tetragonal Cs2ZnCdAs2 in P-4m2, no. 115 by DFT (PBEsol) -> heat of formation -0.40 eV per atom
monoclinic Tl2Cu2SnSe4 in C2/m, no. 12 by SevenNet-0 (machine-learned potential) -> bulk modulus B 23 GPa